DFT results

We ran PBEsol on r²SCAN geometries on Al-site Cr in AlSc in Pm-3m, cubic and found that its μ(Cr) is 1.35 μB.
We ran rev-vdW-DF2//r²SCAN+rVV10 on the reaction O-SiMe(NMe2)2* + H2O → O-SiMe(NMe2)(OH)* + HNMe2 (co-reactant's ligand exchange; following O-H* + SiMe(NMe2)3 → O-SiMe(NMe2)2* + HNMe2; the grafted Si is bonded to one O of the surface) on α-cristobalite SiO2(101) with 4.9 single silanols per nm² (1.63 nm² cell) (remark: not checked against measurements; includes a rearrangement after desorption; the by-product is still bonded) and found that its desorption energy of the gas-phase product is -0.24 eV.
We ran r²SCAN+rVV10//rev-vdW-DF2 on the reaction HI* → H* + I* on Ir(111) precovered with 1.9 (Cp) per nm² (1.61 nm² cell) (remark: the same calculation in rev-vdW-DF2 missed its lab check on clean surfaces' barriers; the layer has a lower arrangement that the search missed; counts from the reactant's rearranged layer; the top may be too high, as its layer is in a higher form than the reactant's; the saddle is mainly another motion than the bond's breaking) and found that its transition-state energy relative to the separately adsorbed products is 2.31 eV.
When Hf-site Ba next to Hf-site Ta in monoclinic HfO2 in P21/c, monoclinic (net magnetization 0 μB (q = +1), 1 μB (q = 0)) is calculated with HSE06 (remark: one charge is never the lowest (negative U); the host also self-traps holes; such energies were too low in their lab check), the vertical photoionisation energy for hole release from charge state +1 is 5.48 eV.
We ran PBEsol ΔSCF on r²SCAN+rVV10 geometries on an N atom (in C2H6N; bonded to 2 C, and to Ti of the surface) of the adsorbed product of the step HfCp(NMe2)3 → Hf(C5H5)(NMe2)2* + NMe2* on pristine TiN(100) (0.86 nm⁻² coverage) (remark: not checked against measurements; the program warned about the relaxation's electronic state; the product may have lower forms; the hole is probably overscreened in this small cell) and found that its core-level N 1s binding-energy shift (relative to N bonded to 2 C and Hf in gaseous HfCp(NMe2)3, a mean over 3 such atoms, after adding the adsorbate-free surface's work function) is -2.12 eV.
We ran LC-ωPBE-D3(BJ)/SMD//B3LYP-D4 with no outer waters and a literature proton hydration energy on B(C2H4NO2)(OH)2(aq) + H2O = B(C2H4NO2)(OH)3⁻ + H⁺ (ligand, in any protonation state: glycinate) (remark: the same calculation in ωB97M-V/SMD missed its lab check; the method's mean absolute error on like measurements is 4.1 log units) and found that its pK_a at 25 °C is 14.2.
We ran r²SCAN+rVV10 on initially bare rutile TiO2(110), after replacing 0.9 O per nm² by S (1.15 nm² cell) (remark: sensitive to the slab's thickness) and found that its number of severed backbonds in the slab cell is 0.
We ran harmonic transition-state theory on RPBE//rev-vdW-DF2 on the carbon-depositing step CC(O)CHC(O)O* → OC(O)CHCO* + C* on the (100) face of rhodium and found that its decadic logarithm of the forward rate coefficient in s⁻¹ at 200 °C is 3.2, its decadic logarithm of the forward rate coefficient in s⁻¹ at 300 °C is 5.0, its decadic logarithm of the forward rate coefficient in s⁻¹ at 400 °C is 6.3 and its log10 of the reverse rate coefficient in s⁻¹ per surface site at 300 °C, for unit coverages of the reacting species is -0.2.
When Hf_1 on Ru(10-10) is calculated with PBEsol, the shortest interatomic distance to Ru at the top of the lowest hopping barrier is 2.38 Å, the height above the topmost atom of the clean surface at the saddle point of the lowest-barrier hop is 1.52 Å, the Bader charge at the saddle point of the lowest-barrier hop is 1.14 e and the absolute Hirshfeld spin moment of the adatom at the saddle point of the easiest hop is 0.00 μB.
When Ga-site Li in monoclinic Ga2O3 (charge 0, spin 1, on the Ga site with 4 O at a mean 1.84 Å, about C1 symmetry, nucleus: Ga with 4 O at 1.82 to 1.89 Å, 3.54 Å from the atom with the most spin) is calculated with HSE06, the CQ(⁶⁹Ga) is -24.3 MHz, the EFG asymmetry parameter η is 0.86, the Voronoi atomic spin population ρ is -0.006 electrons, the s-orbital spin population in the atom's PAW sphere is -0.005 electrons, the atomic p spin population ρp (PAW sphere) is -0.010 electrons and the atomic d spin population ρd (PAW sphere) is 0.005 electrons.
When Al on Ga's site next to B on Ga's site in wurtzite GaN in P63mc (charge +1, Cs symmetry, local vibrational mode: the 8th highest of 10 found about its light atoms, in a phonon gap) is calculated with r2SCAN (remark: its lab check passed, but had no case like this; further local modes may be missing), the ν_harm is 409 1/cm and the harmonic vibrational frequency with the defect's ¹¹B replaced by ¹⁰B is 412 1/cm.
We ran r²SCAN ΔSCF on r²SCAN+rVV10 geometries on an O atom (bonded to C, and to 3 La of the surface) of intact adsorbed Mo(CO)6 on bare hexagonal La2O3(0001) (coverage 0.83 per nm²) (remark: its lab check passed, but had no case like this; the substrate's O line converged slowly; a bond of the surface opens; a little less sure, as it converged slowly) and found that its ΔEB(O 1s) relative to the substrate line is 2.47 eV and its final-state term of ΔEB(O 1s) relative to the substrate peak is 0.68 eV.
When substitutional Se next to substitutional Zn in diamond cubic Si in Fd-3m, cubic (lowest-energy configuration for each charge state) is calculated with DD-r²SCAN, the lowest principal elastic dipole moment at charge +1 and EF = Ev (positive sign: defect expands the lattice) is -0.4 eV, the P2 (principal elastic dipole components ordered P1 ≤ P2 ≤ P3, positive = expansive), q = +1, EF = E_VBM is 6.2 eV and the P1 in the +1 charge state for EF = Ev (elastic dipole principal values ordered P1 ≥ P2 ≥ P3, positive for dilatation of the crystal) is 6.7 eV.
We ran harmonic transition-state theory on r²SCAN+rVV10//rev-vdW-DF2 on the reaction HfH(cyclo[CCHCHCHCH])(NH)Cl* → Hf(cyclo[CCHCHCHCH])(NH)Cl* + H* on Hf/N-terminated HfN(100) (remark: the same calculation in rev-vdW-DF2 missed its lab check on barriers) and found that its decadic logarithm of the forward rate coefficient in s⁻¹ at 200 °C is 5.3, its decadic logarithm of the forward rate coefficient in s⁻¹ at 300 °C is 6.6, its decadic logarithm of the forward rate coefficient in s⁻¹ at 400 °C is 7.5 and its log10 of the reverse rate coefficient in s⁻¹ per surface site at 300 °C, for unit coverages of the reacting species is 9.4.
We ran r²SCAN+rVV10 on rev-vdW-DF2 geometries on an ordered monolayer of the sulfonic acid C6H6O3S (R-SO3H → RSO3* + ½ H2, R = phenyl) on clean Cu(100) single-crystal surface (remark: this kind of calculation missed its lab check) and found that its most favourable monolayer density in terms of energy per molecule (of 3.94, 4.51 and 5.26) is 3.94 molecules/nm².
We ran ωB97M-V//ωB97X-D3(BJ) on the SiH2Br2···AlH2Br product complex formed by gas-phase ligand exchange between SiHBr3 and AlH3 (multiplicity: singlet) (remark: not checked against measurements) and found that its enthalpy change from the free reactants at 298 K is -110.7 kJ mol⁻¹.
When a Ge vacancy near the SiO2/Si0.5Ge0.5(001) interface (Si0.5Ge0.5 strained to Si) (z = 9.1 Å into Si0.5Ge0.5, with z = 0 at interface 2, site surrounded by 2 Ge and 2 Si nearest neighbours) is calculated with HSE06 (remark: one site in one model; this method missed its lab check), the isotropic 29Si hyperfine parameter at the most spin-polarized atom in charge state -1 is -469.4 MHz.
We ran r2SCAN on Al-site Ga next to Al-site La in sapphire (Al2O3) (charge 0, atom: Ga with 6 O at 1.88 to 2.07 Å, part of the defect) and found that its ground-state Bader charge of Ga is 1.98 e.
When a Ga atom (bonded to 4 O; 2.57 Å from the defect) at interstitial H (charge -1; as a hydroxyl; nearest metals Ga at 2.3 Å, Ga at 2.6 Å, Ga at 2.7 Å, Zn at 3.0 Å and Ga at 3.2 Å) in a-GaZnO (Ga:Zn = 5:1) is calculated with r2SCAN (remark: such values missed their lab check; a learned potential made the glass; metals trap two of the electrons; includes a lasting rearrangement of the glass), the ⁷¹Ga quadrupole coupling constant (C_Q) is 24.0 MHz and the EFG asymmetry parameter η is 0.29.
We ran r²SCAN+rVV10 on a vacuum-separated ZrO2 (210) slab containing 8 cation planes and constructed from the antipolar orthorhombic structure (space group Pbca) (indexing cell 10.1 Å × 5.3 Å × 5.1 Å, H2O uptake of 6 per 74 Å² per side) (remark: not checked against measurements) and found that its cation interlayer distance d_1,2, counted from the surface and averaged over the two sides of the slab is 1.615 Å, its cation interlayer distance d_2,3, counted from the surface and averaged over the two sides of the slab is 2.036 Å, its cation interlayer distance d_3,4, counted from the surface and averaged over the two sides of the slab is 1.598 Å and its cation interlayer distance d_4,5, counted from the surface and averaged over the two sides of the slab is 2.052 Å.
We ran r²SCAN+rVV10 on the band of the rock of NH2 bonded to Si (2 modes per cell) at the reacting site after the step N-H* + Si(nPr)(OMe)3 → N-Si(nPr)(OMe)2* + MeOH on β-Si3N4(0001) covered with NH2 (6.0 nm⁻²) and NH (6.0 nm⁻²) (A_cell = 1.5 nm²) (remark: not checked against measurements; the product may have lower forms) and found that its absolute IR intensity A per cell (E-field perpendicular to the surface) is 21 km/mol.
When interstitial B in Au in Fm-3m (most stable site, B next to 6 Au, B taken from B2H6 with release of H2) is calculated with r²SCAN+rVV10 on rescaled r²SCAN geometries (remark: the same calculation in r2SCAN missed its lab check on heats of solution), the solution energy without ZPE correction is 1.92 eV and the energy of dissolution (r2SCAN ZPVE included) is 1.57 eV.
We ran HSE06 on B-site C next to N-site C in hexagonal BN (at the measured lattice, charge +1, spin 1/2, about C2v symmetry, nucleus: B with 3 N at 1.43 to 1.48 Å, 3.78 Å from the atom with the most spin, mean of 2 alike) (remark: in a test radical the isotropic part was over 25% off the all-electron value) and found that its ¹¹B Fermi contact term A_iso is -3.79 MHz and its b(¹¹B) (A∥ = a + 2b) is 0.62 MHz.
We ran HSE06 on r²SCAN geometries on an O atom (bonded to 2 In and 2 Ga at 1.88 to 2.33 Å) in a-InGaO (In:Ga = 1:5) (defect-free, melt-quenched sample 4) (remark: such values missed their lab check; a learned potential made the glass; the sign means little, as η is near 1) and found that its ¹⁷O quadrupolar coupling constant C_Q is -2.36 MHz.
We ran r2SCAN on decohesion at a (100) layer of silicon atoms substituting for molybdenum in Mo in Im-3m, cubic (Γ_Si = 2.52 nm⁻² (1 per 4 primitive 2D cells), cell charge q = 0, cleaved between atomic planes spaced by 1.58 Å) (remark: r2SCAN probably overstates the clean faces' magnetism) and found that its rigid decohesion energy at an opening of 2.2 Å is 5.943 J m-2 and its unrelaxed cleavage energy at full separation is 6.946 J m-2.
When monoclinic P21/c HfO2 co-doped with Ca (3.12%) and Mo (3.12%) on the cation sublattice (fully relaxed Hf30CaMoO64 supercell, one special quasi-random structure) is calculated with r2SCAN, the average clamped static dielectric constant is 18.5, the smallest principal static relative permittivity, strain-clamped is 15.0, the intermediate principal low-frequency dielectric constant at constant strain, ionic plus electronic is 19.3 and the maximum principal static dielectric constant, strain-clamped is 21.2.
When the band of the antisymmetric deformation of CH3 bonded to N (mixed with the antisymmetric deformation of CH3 bonded to C; 2 modes per cell) at the reacting site after the step Ge-H* + Hf(NEtMe)4 → Ge-NEtMe* + HfH(NEtMe)3 on (2×1)-reconstructed Ge(100) surface with each dimer atom capped by a single H (A_cell = 1.3 nm²) is calculated with rev-vdW-DF2 (remark: not checked against measurements; the product may have lower forms), the absolute IR intensity A per cell (E-field perpendicular to the surface) is 2.3 km/mol.
When tetragonal HfO2:Ca,Ta (P42/nmc, 3.12% Ca and 6.25% Ta relative to all cations) (fully relaxed Hf29Ta2CaO64 supercell, one special quasi-random structure) is calculated with r²SCAN+rVV10 (remark: not checked against measurements; the tetragonal cell is distorted, and is tetragonal only on average), the ⟨ε∞⟩ is 4.79.
When the homogeneous gas-phase protolytic reaction between SnClI3 and HI producing SnI4 and HCl is calculated with transition-state theory with Eckart tunneling on ωB97M-V//ωB97X-D3(BJ) (remark: this method missed its lab check on rates), the base-10 logarithm of the high-pressure-limit probability of reaction per collision at 100 °C is -16.5, the base-10 logarithm of the high-pressure-limit probability of reaction per collision at 200 °C is -13.9, the base-10 logarithm of the high-pressure-limit probability of reaction per collision at 300 °C is -12.1 and the base-10 logarithm of the high-pressure-limit probability of reaction per collision at 400 °C is -10.9.
We ran r2SCAN on an O vacancy near the interface of SiO2 on the polar faces of 4H-SiC (model 3) (0.6 Å into the amorphous SiO2 from interface 1, the Si face, (0001), of 4H-SiC against SiO2, total charge 0, reaction: Si-Si + H2 → Si-H + H-Si) (remark: one path at one site in one model; only H's modes are counted; not checked against measurements) and found that its zero-point energy of the transition state minus that of the reactant state, with hydrogen is 0.047 eV, its ZPE(TS) − ZPE(initial state), D isotope is 0.033 eV, its change in reverse barrier height due to zero-point energy, H case is -0.133 eV, its ZPE(transition state) − ZPE(final state) for deuterium is -0.094 eV, its zero-point vibrational energy (ZPVE) correction to the energy of reaction, with H is 0.180 eV and its ΔE_ZPE (reaction, D) is 0.127 eV.
We ran PBEsol on r²SCAN geometries on Ag on Zr's site in amorphous Ru50Zr50 (mean over sites) (remark: the same calculation in r2SCAN missed its lab check; a learned potential made the glass; some hops end in hardly any well; only 1 site gave a value; sites were chosen for an easy hop of the host's atom) and found that its activation energy of the vacancy hop relative to that of Zr itself (difference in barriers minus vacancy binding) is 0.05 eV.
When a PtSSe-on-SnS2 heterobilayer at a fractional upper-layer shift of 5/12 of the long unit-cell diagonal from the AbC CaB registry, PtSSe ordered S-Pt-Se bottom to top (sites lettered from the bottom, anions upper-case, strained to a shared lattice, AbC AbC at 1/3) is calculated with r²SCAN+rVV10 (remark: not checked against measurements), the ΔE relative to AbC AbC stacking is 12.41 meV per unit cell, the vdW gap d_vdW (atomic plane to atomic plane) is 3.004 Å and the dipole potential step (upper vacuum relative to lower vacuum) is 588.4 mV.